Computed values

Crystal; Space group; Theory; Result
C9H6N2O; P-1; r²SCAN+rVV10; "2p-projected electron count per N site in the occupied bands 3.5; centroid of the occupied N 2p PDOS (E_VBM = 0) -3.19 eV"
Cu1 Lu1 S2; No. 62; r²SCAN; "avg. Bader charge (Lu) 1.98 e; avg. Bader charge (Cu) 0.50 e; avg. Bader charge (S) -1.24 e"